{"compound": "amorphous InGaZnO4 with a low mass density of 5.53 g cm⁻³", "system": "O atom (bonded to 1 In, 2 Ga and 1 Zn at 1.94 to 2.23 Å), quenched structure 2, no defects", "method": "r2SCAN with semicore states", "remark": "such values missed their lab check; a learned potential made the glass", "¹⁷O quadrupolar coupling constant C_Q [MHz]": -3.12}
{"compound": "a-InGaZnO (In:Ga:Zn = 2:2:1)", "system": "O atom (bonded to 2 Ga and 1 Zn; 2.71 Å from the defect) at interstitial H (charge -1; as H on metal; nearest metals In at 1.7 Å, Ga at 2.5 Å, Ga at 2.6 Å, Ga at 3.3 Å and Ga at 3.3 Å)", "method": "LAK on r2SCAN geometries", "remark": "such values missed their lab check; a learned potential made the glass; the structure isn't a minimum in HSE06; usually not the lowest form at this charge", "¹⁷O quadrupolar coupling constant C_Q [MHz]": 4.78}